Compound & Theory & Remark & Result \\
\hline
GaN covered by a-Al$_{0.8}$Ga$_{0.2}$O$_{1.5}$ & r²SCAN with hybrid band edges & a learned potential made the glass; this method failed a lab check: barrier for electrons & electron barrier height 2.12 eV \\
P4$_{2}$/mnm TaO$_{2}$(110)/Cmcm CaSO$_{4}$(010) contact & r²SCAN+rVV10 with HSE06 band edges & this method failed a lab check: a barrier's change between two metals on one substrate & n-type Schottky barrier height 3.19 eV; p-type Schottky barrier height 5.03 eV \\
Ni(111) bonded to LaScO$_{3}$(100) & r²SCAN+rVV10 with HSE06 band edges & - & n-type Schottky barrier height 2.74 eV \\
Fm$\bar{3}$m Ag(100)/P4/nmm CaHI(001) contact, lattice match 2 & r²SCAN+rVV10 with HSE06 band edges & this method failed a lab check: a barrier's change between two metals on one substrate & n-type Schottky barrier height 0.844 eV; p-type Schottky barrier height 3.07 eV \\